Computed values

one carbon atom introduced into the amorphous Ru80P20 structure (avg. over cells, w/o ZPE) was studied in RPBE on rescaled r2SCAN geometries (remark: not checked against measurements; for H in metallic glasses such barriers are mostly above the measured ones; a learned potential made the glass), where its E_a,perm per atom (diamond reference) equals 1.74 eV and its activation energy for diffusion equals 1.27 eV.

one oxygen atom introduced into the amorphous W50Si20N30 structure (in one cell, at the highest saddle of the easiest endless path, with nearby atoms Si 1.69, Si 1.99, W 2.04, W 2.46 Å away, without zero-point energy) was studied in RPBE on rescaled r2SCAN geometries (remark: not checked against measurements; for H in metallic glasses such barriers are mostly above the measured ones; a learned potential made the glass), where its activation energy Q_p for permeation from gaseous triplet O2 on a per-atom basis equals 0.08 eV and its activation energy for diffusion equals 2.38 eV.

Within PBEsol on rescaled r2SCAN geometries, one argon atom introduced into the amorphous Ti35Al15N50 structure (in one cell, at the highest saddle of the easiest endless path, with nearby atoms Ti 2.32, N 2.44, Al 2.51, N 2.52, N 2.57, Ti 2.59, Al 2.61 Å away, without zero-point energy) (remark: not checked against measurements; a cell of the glass isn't fully settled; the settled glass's own saddles weren't calculated, which makes the barrier unsure; an unconverged hop may be higher; for H in metallic glasses such barriers are mostly above the measured ones; a learned potential made the glass) is found to have a permeation activation energy E_perm per argon atom, from the gas phase of 6.75 eV.